AlGa5P4As2 (space group P3m1), +2% [11-20] uniaxial strain, lateral dimensions fixed by r²SCAN+D3(BJ) => calculated minimum direct band gap 1.132 eV
Al2In4As3Sb3 (space group P3m1), at the lattice parameters of In4Ga2As3Sb3 by r²SCAN => mean nearest-neighbour (NN) spacing 2.643 Å, average Al-site bond length (4 nearest neighbors) 2.606 Å
SnCoSi (space group F-43m) by MACE-MPA-0 (machine-learned potential) => lowest Γ-point phonon frequency excluding acoustic modes (imaginary reported as negative) 213.0 cm⁻¹
InScAg2S4 (space group I-4) by SCAN0 => calculated band gap 3.58 eV
SnCd4S2Te3 (space group R3m) by GGA-PBEsol (remark: doubtful: the gap is so narrow that the bands may be inverted) => average electron effective mass 0.13 mₑ
In4P3N (space group P-43m) by PET-OMat-S (machine-learned potential) => E_mix (ref. InP and InN, both F-43m) 86.87 meV atom⁻¹
Cd2OSe (space group Fdd2), on the lattice of Mn2OSe by HSE => calculated band gap 1.29 eV
CuPdP (space group P4/nmm) by GGA-PBEsol (remark: without LO-TO splitting) => highest-frequency Γ mode without LO–TO splitting 350 cm⁻¹